Computed values

DFT (r2SCAN) run on TiTaIrCo5 (Pmm2) finished: Debye temperature from elastic constants = 499.7 K